formula	symmetry	theory	result
monoclinic C16H12O5Zn	P2/c	r2SCAN+rVV10	formation energy -0.35 eV/atom
tetragonal TiV4Ru5	P4/mmm	r2SCAN	volume magnetization μ_0M 0.27 T; spin polarisation at the Fermi level 70 %
tetragonal Ba2CrWO6	I4/mmm	r2SCAN+U	electron DOS effective mass 1.6 m_0; effective density of states in the conduction band at room temperature 5e+19 per cm³; separation between the lowest conduction band and the next one of the same spin 0.27 eV; m_h* 1.1 m_0; m*_DOS,h 3.0 m_0; effective density of states in the valence band at room temperature 1.3e+20 per cm³
Cs2MnPo2S6	P63/mcm	r2SCAN+rVV10	calculated minimum vertical gap between the valence and conduction bands 1.06 eV; calculated E_g^SOC 0.49 eV